Simulation summary

Si₅C₃SnGe in Cm / AM05 (remark: doubtful: it includes the strain energy of another functional's geometry) / excess enthalpy over a mechanical mixture of Cm Si₅C₃Ge₂ and Cm Si₅C₃Sn₂: 8.356 meV/atom